cubic CoO (No. 225), (110) biaxial strain, ε = -0.8% by LAK (remark: not the ground state) -> total magnetic moment per atom 1.50 Bohr magnetons per atom
VCo2Ga (Pm-3m) by DFT-r2SCAN -> total magnetic moment per atom 0.50 Bohr magnetons per atom; vs experiment: VCo2Ga (L2_1, Fm-3m): saturation moment per atom = 0.487 μB
Hf₂VS₄Se₂ (No. 156), at the lattice parameters of Mo₂VS₄Se₂ by rev-vdW-DF2 -> total magnetic moment per atom 0.09 Bohr magnetons per atom
Ni₄SnSiO₈ (No. 216), moments at tetrahedral angles by DFT (LDA) -> total magnetic moment per atom 0.00 Bohr magnetons per atom